First-principles data

## Al2O3 on (110)-oriented In0.5Ga0.5As, As atom (bonded to 2 Ga at 2.42 to 2.54 Å, 1 Al at 2.51 Å and 1 In at 2.62 Å; 1.5 Å from the defect's centre; 0.7 Å into the In0.5Ga0.5As from the interface) at an As dangling bond (backed by two Ga and one In) with added F (charge -2; 0.7 Å into the amorphous Al2O3 from the interface) in a stack
HSE06 ΔSCF results
remark: atoms' shifts narrowly missed their lab check; one small model of the interface; the alloy is an ordered stand-in; the passivant doesn't stay bonded at the defect; the defect has rebonded away from its first site
defect-induced shift in the As 3d binding energy of the same atom: -1.17 eV